First-principles data

DFT (r2SCAN) predicts that Li2Mg3H8 in Cmce has an electric field gradient Vzz at Li of 0.061 ×10²¹ V/m², an asymmetry parameter of the electric field gradient at Li of 0.24, an absolute value of the nuclear quadrupole coupling constant of lithium of 0.059 MHz and a maximum lithium nuclear quadrupole resonance (NQR) frequency of 0.030 MHz.
DFT (r2SCAN) gives monoclinic ScTi2S4 in C2/m a bare plasma frequency ωpl of 2.03 eV, an rms band velocity at the Fermi level of 2.58 ×10⁵ m/s, a ρ0 × λ of 32.9 ×10⁻¹⁶ Ω m², a min. plasma freq. of 1.38 eV, a maximum Drude plasma frequency of 2.40 eV and a product of resistivity and electron mean free path along the most favourable axis of 24.6 ×10⁻¹⁶ Ω m².